Simulation summary

ordered Hf0.5Zr0.5O2 in Pc, #7, Sr_Hf–Mg_Hf center, polar orthorhombic phase, Hf and Zr in alternate (001) planes, charge -1, spin 1/2, about C1 symmetry, nucleus: O with 1 O at 1.33 Å, 1 Mg at 2.04 Å, 1 Sr at 2.42 Å and 1 Zr at 2.50 Å, 1.33 Å from the atom with the most spin by HSE06 (remark: this charge is never the stable one; the sign means little, as η is near 1) -> ¹⁷O NQCC -14.6 MHz, quadrupolar asymmetry parameter ηQ 1
threefold-coordinated Ga atom with one dangling bond and three N neighbours, near the interface between HfO2 and GaN(0001), 0.7 Å into the GaN from interface 1, the Ga face, (0001), of GaN against HfO2, total charge 0, reaction: Ga• + NH3 → Ga-NH2 + H by HISS (remark: one path at one site in one model; the released atom ends up bonded, not free; the path may cross electronic states; an end point may not be fully relaxed; may include a change elsewhere in the stack; more than one step, with one saddle converged; not checked against measurements) -> energy at the top of the minimum-energy path relative to the unreacted neutral dangling bond and isolated NH3 1.01 eV
ZrSiO4 in I41/amd, F on O's site next to P on Si's site, charge +1, spin 1/2, about Cs symmetry, nucleus: P with 3 O at 1.54 Å, part of the defect and with the most spin by HSE06 (remark: this charge is never the stable one; the isotropic part lacks core polarization) -> ³¹P principal hyperfine coupling constant (smallest in magnitude) 2249 MHz, median-magnitude eigenvalue of A(³¹P) 2252 MHz, ³¹P A-tensor principal component of greatest magnitude 2767 MHz
vacant O site in low-density amorphous InGaZnO4 (mass density 5.24 g/cm³), 168-atom sample no. 3 by DD-PBE0 + transition-state theory with r2SCAN prefactors (remark: a learned potential made the glass; not checked against measurements; corrected for the glass's own relaxation) -> activation energy of the defect's diffusivity at charge +2, 100 to 400 °C 1.67 eV, log10 D0 (cm²/s), q = +2, 100–400 °C -0.2
CoSi2 in Fm-3m, cleavage through a sheet of interstitial C in the (111) plane, fluorite-type structure, 2.05 C per nm² or 1 per 4 primitive cells of the plane, neutral cell, cut between atomic planes 1.53 Å apart, with Si outermost on both sides by r2SCAN+rVV10 on r2SCAN geometries (remark: not checked against measurements) -> W_sep(with C) − W_sep(pure) per C atom for rigid cleavage -0.43 eV, critical stress σc for rigid cleavage, estimated at the r²SCAN peak-stress opening 30.5 GPa, relative shift of the maximum traction from the pure-crystal value, estimated at the opening of maximum traction in r2SCAN -4.3 %
cubic yttrium sesquioxide in Ia-3, #206, N_O–F_O center, charge -1, spin 1/2, about C1 symmetry, nucleus: Y with 6 O at 2.24 to 2.38 Å, 3.82 Å from the atom with the most spin by DD-PBE0 on HSE06 geometries (remark: hardly checked against measurements for such a metal; this charge is never the stable one; the orbital term is left out, and may be large; the isotropic part lacks core polarization) -> ⁸⁹Y isotropic hyperfine coupling constant -24.9 MHz, anisotropic ⁸⁹Y hyperfine parameter b (A∥ = a + 2b) -2.89 MHz
α-quartz GeO2 in P3121, Al on Ge's site next to N on O's site, charge 0, spin 1, about C1 symmetry, nucleus: Ge with 3 O at 1.73 Å and 1 N at 1.88 Å, 1.88 Å from the atom with the most spin by PBEsol on HSE06 geometries -> ⁷³Ge quadrupolar coupling constant -17.5 MHz, integrated spin magnetization in the atom's Voronoi volume 0.002 electrons
tantalum heminitride in P-31m, #162, Mg solute, rich limits set by the pure elements or spontaneous vacancies, ignoring other compounds by RPBE on r2SCAN geometries (remark: the same calculation in r2SCAN missed its lab check) -> equilibrium Ea for Ta-vacancy-assisted diffusion from the ground-state site, Ta-rich 5.84 eV, equilibrium activation energy Q for diffusion via Ta vacancies in the N-rich limit, measured from its lowest-energy site 4.66 eV
K on Cu's site in amorphous Cu50Ta50, mean over sites by PBEsol on r2SCAN geometries (remark: not checked against measurements; a learned potential made the glass; some hops differ from the host atom's; only 2 sites gave a value; sites were chosen for an easy hop of the host's atom) -> attractive interaction energy with a neighbouring Cu vacancy (negative if repulsive) 0.82 eV
polar-oriented GaN with Si3N4 overlayers, N atom (bonded to 3 Si at 1.66 to 1.85 Å; 1.7 Å from the defect's centre; 3.6 Å into the amorphous Si3N4 from the interface at the N face (000-1) of GaN) at a Si dangling bond (backed by three N) (charge +1; 4.9 Å into the amorphous Si3N4 from the interface at the N face (000-1) of GaN) in a stack by r2SCAN ΔSCF on HSE06 geometries (remark: atoms' shifts narrowly missed their lab check; one small model of the interface) -> N 1s core-level shift relative to the same atom in the defect-free structure 1.14 eV
reaction Rh(C2H4)2(Cp)* → Rh(C2H4)2* + (Cp)* on Rh(211) precovered with 7.9 NH per nm², 1.78 nm² cell by optB88-vdW//rev-vdW-DF2 (remark: the same calculation in rev-vdW-DF2 missed its lab check on clean surfaces' barriers) -> forward barrier Ea,fwd, referenced to the adsorbed reactant 1.09 eV
amorphous indium-zinc oxide (5:1 In:Zn), In atom (neighbours O at 2.07, 2.08, 2.12, 2.19 and 2.28 Å; nearest metal In at 3.18 Å; 2.79 Å from the defect) at interstitial H (charge +1; as a hydroxyl; nearest metals In at 2.4 Å, In at 2.6 Å, Zn at 2.8 Å, In at 2.8 Å and In at 2.8 Å) by r²SCAN (remark: such values missed their lab check, which had only other elements; a learned potential made the glass; the sign means little, as η is near 1) -> nuclear quadrupole interaction constant C_Q(¹¹⁵In) 127 MHz, ηQ 0.96
S at the Σ3 symmetric tilt GB (coherent twin, plane (112), axis [1-10]) in bcc W, substituting for W, 1.36 solute atoms per nm² by PBEsol + SOC + Landauer transport (remark: the same calculation in r2SCAN missed its lab check on pure metals' clean boundaries; the functionals differ widely on the added resistance; may not be converged) -> change in specific resistance relative to the clean grain boundary 0.1 fΩ m², specific resistance (resistance × area) 1.29 fΩ m², average probability of electron reflection 50.2 %, areal Landauer conductance 0.3894 ×10¹⁵ S/m²
gas-phase reaction Ta(NH2)3Br2 + NH3 → Ta(NH2)4Br + HBr by ωB97M-V//ωB97X-D3(BJ) (remark: this method missed its lab check on transition metals' reaction enthalpies) -> ΔrH(298 K) 62.7 kJ/mol, ΔrG(100 °C, 1 bar) 62.0 kJ/mol, ΔrG(200 °C, 1 bar) 61.5 kJ/mol, ΔrG(300 °C, 1 bar) 60.9 kJ/mol, ΔrG(400 °C, 1 bar) 60.0 kJ/mol
an extra Sn atom in amorphous Mo2C, relaxed from the largest voids, mean over sites by r²SCAN (remark: a learned potential made the glass) -> net atomic charge of Sn from Bader analysis, saddle point of the easiest hop 0.11 e, Bader atomic volume of Sn at the saddle point of the lowest-barrier jump 18.0 Å^3, on-site magnetic moment of tin at the saddle point of the lowest-activation-energy hop 0 μ_B, nearest-neighbour distance of Sn at the saddle point of the lowest-barrier hop 2.43 angstrom
SiO2 on Si(001) (model 3), Si dangling bond (backed by three Si, a model of the Pb1 centre) near the interface, 1.0 Å into the Si from interface 1, total charge -1, reaction: Si-H → bare Si + H in a nearby bond by r²SCAN (remark: one path at one site in one model; the bonds that change differ from those named; the same calculation in HSE06 missed its lab check) -> reverse reaction barrier 0.23 eV
ruthenium monoaluminide in Pm-3m, #221, vacancy-mediated migration of Sc, on Al's site, paired with a vacancy of Al by r²SCAN (remark: not checked against measurements; a structure wasn't relaxed in its final electronic state; an upper bound; activation energies built on it missed their lab check) -> migration barrier in all three dimensions 3.52 eV, maximum saddle-point energy of the dopant-moving jumps, with the lowest dopant–vacancy pair as zero 3.14 eV
reaction Al(C2H5)3* → Al(C2H5)2* + C2H5* on Al-terminated γ-TiAl(110) precovered with 17.5 F per nm², 1.37 nm² cell by r2SCAN+rVV10//rev-vdW-DF2 (remark: the same calculation in rev-vdW-DF2 missed its lab check on clean surfaces' barriers; the layer has a lower arrangement that the search missed; the barrier may be too high, as the path starts above the reactants' lowest state; the surface itself rearranges; the search may have missed a lower arrangement of the layer; may include a further rebuilding of the surface; any barrier to entering the layer is left out; the slab's lower magnetic state isn't used) -> apparent activation energy relative to the gas-phase reactant -0.43 eV
amorphous SiO2 with 4.1 OH per nm², band of the C-C stretch of CH3 bonded to C (mixed with the N-C stretch of CH2 bonded to C and N; the lower in wavenumber of 2 such; 2 modes per cell) at the reacting site after the step O-H* + O-Hf(NEtMe)3* → (O)2Hf(NEtMe)2* + HNEtMe (earlier: Hf(NEtMe)4 binds at O-H and loses NEtMe as HNEtMe), 1.5 nm² cell by PBEsol (remark: not checked against measurements; one small patch, and a learned potential made the glass; the product may have lower forms) -> IR intensity per cell from the dynamic dipole normal to the surface 36 km/mol
adsorbate-free Ge(100) with buckled Ge-Ge dimers in a p(2×2) arrangement, N atom (bonded to 2 C and Zr, and to Ge of the surface; one of 2 alike) of intact adsorbed ZrCp(NMe2)3, coverage 0.78 per nm² by HSE06 ΔSCF on r2SCAN+rVV10 geometries (remark: its lab check passed, but had no case like this) -> BE(N 1s) relative to E_vac of the surface prior to adsorption (single-line experimental calibration) 404.18 eV
amorphous phase of In-Ga-Zn-O with 1:1:2 cation stoichiometry, Ga atom (bonded to 6 O; 3.65 Å from the defect) at interstitial H (charge +1; as a hydroxyl; nearest metals Zn at 2.5 Å, Zn at 2.5 Å, In at 2.7 Å, In at 2.7 Å and In at 2.7 Å) by HSE06 on r2SCAN geometries (remark: such values missed their lab check; a learned potential made the glass; includes a lasting rearrangement of the glass) -> ⁷¹Ga NMR quadrupolar coupling parameter C_Q 13.5 MHz
O vacancy with one H inside, in amorphous InSiO (cation ratio In:Si = 14:1) by DD-PBE0 (remark: a learned potential made the glass; not checked against measurements) -> standard deviation of the per-H reaction energy for H uptake by the vacancy from H2 gas across sites, charge state +2 when empty, +1 when filled, EF at the conduction band minimum 0.26 eV
Ge dangling-bond defect (three Si nearest neighbors) near the interface of SiO2 with (001)-oriented relaxed Si0.75Ge0.25, 0.5 Å into the Si0.75Ge0.25 from interface 2, total charge 0, reaction: Ge• + H2O → Ge-OH + H by RPBE (remark: one path at one site in one model; the released atom ends up bonded, not free; not checked against measurements) -> energy at the top of the minimum-energy path relative to the unreacted neutral dangling bond and isolated H2O 1.46 eV, EFS relative to neutral DB + H2O(g) 0.88 eV
reaction SiH3Cl* → SiH3* + Cl* on Si-terminated IrSi(011) (axes b < a < c) precovered with 4.4 PF3 per nm², 1.57 nm² cell by harmonic transition-state theory on r2SCAN+rVV10//rev-vdW-DF2 (remark: the same calculation in rev-vdW-DF2 missed its lab check on clean surfaces' barriers; an adsorbed state may be short-lived; only an estimate, as no saddle converged) -> log10 of the site-normalized backward rate constant in s⁻¹ at unit coverages, 300 °C 2.1
amorphous Ga2O3, O atom (neighbours Ga at 1.82 Å (which has 4 O), Ga at 1.91 Å (4 O), Ga at 2.00 Å (5 O)), defect-free, quenched sample 5, 1 eV broadening, energy scale calibrated to ZnO's measured peak by LAK with a full core hole on r2SCAN geometries (remark: such values missed their lab check; a learned potential made the glass) -> O K-edge onset energy (σ = 0.25 Mb) 532.27 eV, O K-edge absorption centroid position in the 528–548 eV window 538.90 eV, location of the 1st of 3 maxima in the O K-edge absorption cross-section 533.9 eV, energy of the 2nd of 3 maxima in the oxygen K-edge X-ray absorption spectrum 537.9 eV, O K-edge photoabsorption peak location (no. 3 of 3) 542.5 eV
Au_3/F-TiN(111) (full F layer on the next N sites), lowest form found, unreacted with the surface by PBEsol (remark: the same calculation in r2SCAN+rVV10 missed its lab check; the intact adatom is only metastable; rests on an intact structure that is metastable against reacting with the surface; an idealized termination) -> cluster binding energy per atom vs. separated adatoms on the surface (positive = bound) 1.21 eV, dissociation energy for loss of one atom as an isolated adatom 1.43 eV
β-trisilicon tetranitride, Hg_Si, charge 0, spin 1, about Cs symmetry by HSE06 -> summed spin population Σρ(Hg) 0.12 electrons, summed spin population Σρ(N) 1.86 electrons, summed spin population Σρ(Si) 0.02 electrons
clean AlN(10-10) surface, ordered monolayer of the carboxylic acid C13H10O2 (R-COOH → RCOO* + H*, R = biphenyl-4-yl, H* on a surface anion), 4.32 molecules per nm², 2 per cell by rev-vdW-DF2 (remark: this kind of calculation missed its lab check; such tilts were far too large) -> mean polar angle of the tail axes w.r.t. the surface normal 27 deg
amorphous gallium-zinc oxide (1:2 Ga:Zn), Ga atom (bonded to 6 O; to 5 O without the defect; 2.44 Å from the defect) at interstitial H (charge -1; as a hydroxyl; nearest metals Ga at 2.4 Å, Ga at 2.6 Å, Zn at 2.6 Å, Zn at 2.8 Å and Zn at 3.0 Å) by LAK on r2SCAN geometries (remark: such values missed their lab check; a learned potential made the glass; metals trap two of the electrons, and in HSE06 such forms are almost never as stable as charge +1; the sign means little, as η is near 1) -> ⁷¹Ga NMR quadrupolar coupling parameter C_Q -15.2 MHz
4H-carborundum, Ge_Si–F_C center, 4H polytype, charge -1, on the C site with 4 Si at 1.88 to 1.90 Å and the Si site with 4 C at 1.88 to 1.89 Å, atom: Ge with 3 C at 1.95 to 2.06 Å and 1 F at 2.48 Å, part of the defect by r²SCAN -> Ge Bader charge q (ground state) 1.03 e
θ-aluminum(III) oxide in C2/m, #12, F_O–F_O center, charge -1, spin 1/2, on the O site with 3 Al at a mean 1.83 Å and the O site with 3 Al at a mean 1.79 Å, about C1 symmetry, nucleus: F with 3 Al at 1.96 to 2.02 Å and 1 F at 2.14 Å, part of the defect, 1.98 Å from the atom with the most spin by DD-PBE0 on HSE06 geometries -> isotropic part of the fluorine-19 hyperfine coupling 170 MHz, anisotropic ¹⁹F hyperfine constant b (A∥ = a + 2b) 23.0 MHz, integrated spin magnetization in the atom's Voronoi volume 0.027 electrons
gas-phase reaction MoCl4 + H2O2 → Mo(OOH)Cl3 + HCl by ωB97X-D3(BJ) -> entropy of activation along the spin-triplet route from free reactants at 298 K (1 bar standard state) -165.3 J/(mol K), ΔZPE‡ relative to separated reactants (triplet path) -6.0 kJ/mol